## amorphous mixed oxide of indium, gallium and zinc in the atomic proportions 1:3:2, Ga atom (neighbours O at 1.82, 1.86 and 1.90 Å; H at 1.60 Å; nearest metal In at 2.97 Å; 1.6 Å from the defect) at an O vacancy holding one H (charge -1; as H on metal; the missing O was bonded to 2 In, 1 Ga and 1 Zn; nearest metals Ga at 2.1 Å, In at 2.2 Å, Zn at 2.2 Å, In at 2.4 Å and Zn at 3.2 Å)
HSE06 ΔSCF on r²SCAN geometries results
remark: not checked against measurements; a learned potential made the glass; it may ionize in a larger cell; metals trap two of the electrons, and in HSE06 such forms are almost never as stable as charge +1; without the cell's charged background, about 0.2 eV higher per unit of positive charge
XPS chemical shift ΔE<sub>b</sub> of the Ga 2p level relative to its mean in the defect-free film: -0.23 eV

## monoclinic Ga<sub>2</sub>O<sub>3</sub>, calcium-indium pair (Ca<sub>Ga</sub>–In<sub>Ga</sub>), charge -1, on the Ga site with 6 O at 1.94 to 2.07 Å, atom: Ca with 6 O at 2.16 to 2.33 Å, part of the defect
PBEsol ΔSCF on r²SCAN geometries results
remark: such values missed their lab check, which had only other elements
Ca 2p XPS chemical shift vs. Ca on the Ga site (q = -1): 0.03 eV

## amorphous In-Zn-O with In:Zn = 1:3, O atom (bonded to 1 In and 4 Zn; 3.11 Å from the defect) at an O vacancy with one H 3.9 Å away (charge -1; as H on metal; the missing O was bonded to 1 In and 3 Zn; the metals nearest to the vacant site are Zn at 1.5 Å, Zn at 1.7 Å, Zn at 1.8 Å, Zn at 2.6 Å and Zn at 2.9 Å)
r2SCAN meta-GGA results
remark: not checked against measurements; a learned potential made the glass; metals trap two of the electrons, and in HSE06 such forms are almost never as stable as charge +1; without the cell's charged background, about 0.2 eV higher per unit of positive charge; with the core hole its sign may differ
initial-state contribution to the O 1s binding energy shift from the average over O atoms in the defect-free film: -0.54 eV
defect-induced initial-state shift in the O 1s binding energy of the same atom: -0.05 eV

## indium gallium zinc oxide (InGaZnO<sub>4</sub>) [P2/m, #10], tin-tungsten pair (Sn<sub>In</sub>–W<sub>In</sub>), with cation order, pair on In (6×O, ⟨d⟩ = 2.19 Å) and In (6×O, ⟨d⟩ = 2.19 Å), m = 1 μB (q = +3), 2 μB (q = +2), metastable structure for q = +3
HISS results
remark: the pair isn't bound at some charges; such barriers missed their lab check, and real ones can be far lower
Marcus barrier for conduction-band electron capture by the +3 charge state: 0.02 eV
Marcus-theory energy barrier to hole capture, initial charge +2: 0.50 eV

## atomic B on the W(100) surface, 1.2 B atoms/nm², most stable site
rev-vdW-DF2 results
B vibrational frequency (lowest of three modes, frozen lattice): 526 1/cm
middle of three vibrational eigenfrequencies with only the B atom free to move: 527 1/cm
B local vibrational mode (LVM) frequency, highest of three, host frozen: 547 1/cm

## otherwise bare Si(001)-2×1, band of the bend of CH bonded to three Si (2 modes per cell) at the reacting site before the step Cl* + H* → HCl(g) (at the two atoms of one dimer (Si-Cl and C-H)), supercell cross-section 2.4 nm²
rev-vdW-DF2 results
intensity-weighted mean harmonic frequency: 936 1/cm

## pristine Rh(111), C atom (in C2H5; bonded to 2 H and C, and to Rh of the surface; one of 2 alike) of the adsorbed product of the step ZnEt* → Zn* + Et* (earlier: ZnEt2 dissociates at its bond to Et), at a coverage of 1.01/nm²
r²SCAN on r²SCAN+rVV10 geometries results
remark: the product may have lower forms
ground-state Bader charge of C: -0.12 e
final-state partial charge on C from Bader analysis, including the charge of the core hole: -1.06 e
increase in the adsorbate's Bader electron population with the core hole (an overestimate of the charge transfer): 0.81

## rocksalt MgO with 4 Mg replaced by Ba in a supercell of 16 formula units, single quasirandom supercell, lattice fixed at its zero-stress parameters, P1 symmetry, a ≤ b ≤ c in pseudocubic notation, single-domain state at 0 K
DFT-LDA results
remark: the same calculation in r2SCAN+rVV10 missed its lab check; the rock-salt cell is probably only metastable; the rock-salt cell is partly reconstructed; r2SCAN+rVV10 misses the rise in permittivity seen in real (Be,Mg)O films
mean static dielectric constant ε<sub>0</sub>: 13.7
static ε<sub>r</sub> along b: 12.2
static k value in the c direction: 14.6

## diffusion of the interstitial N along the coincidence interface of Al3Sc(111) with Ti(0001), 1:4 surface unit cells, twist angle 0°, in-plane strain in Ti of -1.6% and -1.6%
RPBE results
remark: the same calculation in r2SCAN missed its lab check; an idealized interface; the defect probably lies lower away from the interface
defect segregation energy with respect to bulk Al<sub>3</sub>Sc (negative = bound): -1.51 eV

## product complex (PC) for the ligand exchange NiCl<sub>2</sub>(g) + Ga(CH<sub>3</sub>)<sub>3</sub>(g) → Ni(CH<sub>3</sub>)Cl(g) + Ga(CH<sub>3</sub>)<sub>2</sub>Cl(g), spin triplet
ωB97X-D3(BJ) results
Ga–Cl separation for the bond created by the reaction: 2.38 Å
bond order (Mayer) of the Ga–Cl bond formed on going from reactants to products: 0.49

## amorphous mixed oxide of indium, gallium and zinc in the atomic proportions 1:4:1, O atom (bonded to 2 Ga and 1 Zn; 3.72 Å from the defect) at interstitial H (charge -1; as a hydroxyl; nearest metals Zn at 2.4 Å, Ga at 2.4 Å, Ga at 2.4 Å, Ga at 2.5 Å and Ga at 2.7 Å)
r2SCAN meta-GGA results
remark: such values missed their lab check; a learned potential made the glass; metals trap two of the electrons, and in HSE06 such forms are almost never as stable as charge +1; includes a lasting rearrangement of the glass
NQCC C_Q for ¹⁷O: 4.76 MHz
η (EFG): 0.64

## borosilicate glass with an atomic ratio B:Si = 4:15 (modeled as Si<sub>30</sub>B<sub>8</sub>O<sub>72</sub>), reaction Si-O + HCl → Si-Cl + H-O of one molecule with one Si-O bond, search over bonds of this kind, lowest result
rev-vdW-DF2 on r²SCAN+rVV10 geometries results
remark: the same calculation in r2SCAN+rVV10 missed its lab check on reaction energies; the glass is a bond-switching model
energy of the product minus that of the free molecule plus the empty glass: -0.20 eV